DFT results

compound	case	functional	remark	reactive adsorption energy from the gas (negative if exothermic) [eV]
GaMe3 adsorbed on bare Ru(0001)	coverage 0.99 per nm², reacted: split into GaCH3 (on Ru) and 2 × CH3 (on Ru), 2 Ga-C bonds opened	r2SCAN+rVV10	this method missed its lab check; other products may be lower	-3.60
BuSH adsorbed on bare β-Mo2N(001)	coverage 0.69 per nm², reacted: split into C4H9S (on Mo) and H (on Mo), 1 S-H bond opened	rev-vdW-DF2	the same calculation in r2SCAN+rVV10 missed its lab check; the surface is metastable, as it has a lower form; other products may be lower	-2.96
EtSH adsorbed on hydroxylated bixbyite Y2O3(111), with 3.1 bridging OH per nm²	coverage 0.52 per nm², reacted: split into C2H5S (on Y) and H (on O), 1 S-H bond opened	RPBE-D3//r2SCAN+rVV10	not checked against measurements; other products may be lower	-1.72
acetylacetone (enol) adsorbed on Si0.5Ge0.5(100)-(2×1), with one H on each dimer atom	coverage 0.82 per nm², reacted: C5H9O2 (with H from the surface, on Si), 1 O-H bond opened and 1 O-H bond formed	r2SCAN+rVV10	not checked against measurements; one random arrangement of the alloy; other products may be lower	-1.17
EtOH adsorbed on bare β-Si3N4(0001)	coverage 0.67 per nm², reacted: split into C2H5O (on Si) and H (on N), 1 O-H bond opened	RPBE-D3//r2SCAN+rVV10	not checked against measurements; the surface is metastable, as it has a lower form; other products may be lower	-3.52
CO adsorbed on Ge(100)-(2×1) with one OH and one H per dimer, all OH on the same side of the row	coverage 0.78 per nm², reacted: CHO2 (with OH from the surface, on Ge)	rev-vdW-DF2//r2SCAN+rVV10	not checked against measurements; other products may be lower	-1.13
SiCl₄/Si(100)-p(2×2), clean surface with buckled dimers	coverage 0.85 per nm², reacted: split into SiCl3 (on Si) and Cl (on Si), 1 Si-Cl bond opened	HSE06-D3//r2SCAN+rVV10	the same calculation in r2SCAN+rVV10 missed its lab check; other products may be lower	-2.81
PhSH adsorbed on bare W(110)	coverage 0.88 per nm², reacted: split into C6H5S (on W) and H (on W), 1 S-H bond opened	vdW-DF2	the same calculation in r2SCAN+rVV10 missed its lab check; other products may be lower	-2.65
GeH₄ adsorbed on the Ir(111)(2×2)-O surface with O in fcc hollows at 1/4 ML	coverage 0.98 per nm², reacted: split into GeH2 (on Ir) and 2 × H (on Ir), 2 Ge-H bonds opened	rev-vdW-DF2	not checked against measurements; other products may be lower	-2.24
F₂ adsorbed at the bare (-111) face of monoclinic ZrO₂	coverage 0.75 per nm², reacted: split into 2 × F (on Zr), 1 F-F bond opened	ωB97M-V//r2SCAN+rVV10	not checked against measurements	-4.38
clean c-TaN(100) substrate, distorted, after NF₃ adsorption	coverage 0.65 per nm², reacted: split into N (on Ta) and 3 × F (on Ta), 3 F-N bonds opened	vdW-DF2	the same calculation in r2SCAN+rVV10 missed its lab check; the slab relaxes otherwise than in r2SCAN+rVV10; the thin slab distorts; the surface is metastable, as it has a lower form	-17.20
AlMeCl2 adsorbed on bare C54-TiSi2(001)	coverage 0.64 per nm², reacted: 2 of its Cl on 1 Ti, its Al on 2 Si and 2 Ti, its C on 1 Ti, 1 of its H on 1 Ti, inserted into a surface bond, and in the surface 2 Si-Si and 2 Si-Ti bonds opened and 1 Si-Ti and 1 Si-Si bonds formed	optB88-vdW	not checked against measurements; the thin slab distorts; counts from the monomer, though the vapour can be largely dimers; the surface is metastable, as it has a lower form; other products may be lower	-2.63
Zr(NEtMe)4 adsorbed on α-quartz SiO2(0001) with 9.7 geminal silanols per nm²	coverage 0.70 per nm², reacted: ZrC12H33N4 (with H from the surface, on O), 1 C-H bond opened and 1 N-H bond formed	ωB97M-V//r2SCAN+rVV10	the same calculation in r2SCAN+rVV10 missed its lab check; other products may be lower	-2.20
ZnEt2 adsorbed on bare GaAs(110)	coverage 0.74 per nm², reacted: split into ZnC2H5 (on As) and C2H5 (on Ga), 1 Zn-C bond opened	ωB97M-V//r2SCAN+rVV10	the same calculation in r2SCAN+rVV10 missed its lab check; other products may be lower	-1.66
Cl₂/amorphous InGaZnO₄ adsorption system with a bare substrate	coverage 0.86 per nm², reacted: split into Cl (on Zn) and Cl (on O and Zn), 1 Cl-Cl bond opened	rev-vdW-DF2//r2SCAN+rVV10	not checked against measurements; one small patch, and a learned potential made the glass; other products may be lower	-1.40
trimethylindium (TMIn) adsorbed on a bare Pd(111) slab	coverage 0.95 per nm², reacted: split into InCH3 (on Pd) and 2 × CH3 (on Pd), 2 In-C bonds opened	rev-vdW-DF2	the same calculation in r2SCAN+rVV10 missed its lab check	-3.12
Cr(CO)₆ adsorbed on the bare (111) facet of Rh	coverage 1.01 per nm², reacted: split into CrC4O4 (on Rh) and 2 × CO (on Rh), 2 Cr-C bonds opened	vdW-DF2	the same calculation in r2SCAN+rVV10 missed its lab check; other products may be lower	-2.11
SiMe3Cl adsorbed on fluorinated monoclinic HfO2(001), with 7.6 bridging F per nm²	coverage 0.95 per nm², reacted: split into SiC3H9 (on O) and Cl (on Hf), 1 Si-Cl bond opened	r2SCAN+rVV10	not checked against measurements; one of several forms of this termination; the surface is metastable, as it has a lower form; other products may be lower	-1.47
F₂ on clean NiAl(110)	coverage 1.08 per nm², reacted: split into 2 × F (on Al), 1 F-F bond opened	rev-vdW-DF2	the same calculation in r2SCAN+rVV10 missed its lab check	-7.46
HI adsorbed on bare NiSi(010), in the setting Pnma, whose b is the shortest axis	coverage 0.89 per nm², reacted: split into I (on Si) and H (on Si), 1 I-H bond opened	rev-vdW-DF2	not checked against measurements; the thin slab distorts; other products may be lower	-2.45
ClF₃ on the clean rutile TiO₂(110) surface	coverage 0.87 per nm², reacted: split into F2Cl (on O) and F (on Ti), 1 Cl-F bond opened	rev-vdW-DF2//r2SCAN+rVV10	not checked against measurements; depends on the slab's thickness; other products may be lower	-1.62
Si₂Cl₆ on clean InP(110)	coverage 0.68 per nm², reacted: split into Si2Cl5 (on P) and Cl (on In), 1 Si-Cl bond opened	rev-vdW-DF2//r2SCAN+rVV10	the same calculation in r2SCAN+rVV10 missed its lab check; other products may be lower	-1.48
SiCl₂ on clean RuAl(110)	coverage 1.00 per nm², reacted: split into SiCl (on Al and Ru) and Cl (on Al and Ru), 1 Si-Cl bond opened	r2SCAN+rVV10	this method missed its lab check; other products may be lower	-4.40
AlCl3 adsorbed on hydroxylated wurtzite ZnO(0001), with 5.6 bridging OH per nm²	coverage 0.92 per nm², reacted: split into AlCl2 (on O and Zn) and Cl (on Zn), 1 Al-Cl bond opened	rev-vdW-DF2//r2SCAN+rVV10	not checked against measurements; the slab has an unscreened polarization field; counts from the monomer, though the vapour can be largely dimers; other products may be lower	-4.56
acetylacetone (enol) adsorbed on fluorinated bixbyite In2O3(111), with 3.4 bridging F per nm²	coverage 0.56 per nm², reacted: split into C5H7O2 (on In) and H (on O), 1 O-H bond opened	HSE06-D3//r2SCAN+rVV10	not checked against measurements; other products may be lower	-1.86
atomic N adsorbed on bare α-MoO₃(010)	coverage 0.77 per nm², reacted: NO (with O from the surface, on Mo)	ωB97M-V//r2SCAN+rVV10	not checked against measurements; other products may be lower	-2.52
AlMe2Cl adsorbed on GaN(10-10), with one F on each top Ga and one H on each top N	coverage 1.01 per nm², reacted: split into AlCH3FCl (with F from the surface, on F) and CH3 (on Ga), 1 Al-C bond opened	r2SCAN+rVV10	not checked against measurements; counts from the monomer, though the vapour can be largely dimers; other products may be lower	-2.63
SiH₂Cl₂ on bare CoSi₂(111) terminated by a Si-Co-Si trilayer	coverage 0.91 per nm², reacted: split into SiH2Cl (on Co and Si) and Cl (on Co and Si), 1 Si-Cl bond opened	rev-vdW-DF2	not checked against measurements; other products may be lower	-1.11